DFT results

Within r²SCAN, Cu2Co4Nb5Ta (I4/mmm) is found to have a density of states within about 0.4 eV of the Fermi level of 0.975 states/eV per atom and an energy of mixing from Ta3Co2Cu and Nb3Co2Cu in the P4/mmm structure of -4.329 meV/atom. Zr replacing Pu (Zr_Pu) in plutonium trihydride (P-3m1) (1-in-12 replacement) was studied in HSE, where its density of states within about 0.4 eV of the Fermi level equals 0.041 states/eV per atom, its spin polarisation near the Fermi level equals -1.58 %, its net spin moment of the cell equals 4.88 μB and its largest spin moment on one atom equals 4.123 μB. Within MVS, Cu replacing Mn (Cu_Mn) in Fe3MnN4 (I-42m) (1-in-4 replacement) is found to have a density of states within about 0.4 eV of the Fermi level of 0.684 states/eV per atom. A neutral vacant Ni site (Va_Ni) in NiRh2ScB (P4/mmm) (30-atom supercell) was studied in GGA-PBEsol, where its density of states within about 0.4 eV of the Fermi level equals 0.226 states/eV per atom. Within GGA-PBEsol, a neutral Nb vacancy in Ta7NbN4 (P3m1) (48-atom cell) is found to have a density of states within about 0.4 eV of the Fermi level of 0.414 states/eV per atom. A neutral Ag vacancy in Mo5RuAgAl (Pmm2) (32-atom cell) was studied in r²SCAN (remark: doubtful: the average over energy may be far from the value at the Fermi level itself, and can even change the other way), where its density of states within about 0.4 eV of the Fermi level equals 0.614 states/eV per atom. Within HSE, AlInSeS (Cm) is found to have a density of states within about 0.4 eV of the Fermi level of 0.055 states/eV per atom. Within vdW-DF-C09, O replacing N (O_N) (site 3 of 3) in Nb2Ti4CN5 (C2/m) (1-in-15 replacement) is found to have a density of states within about 0.4 eV of the Fermi level of 0.406 states/eV per atom.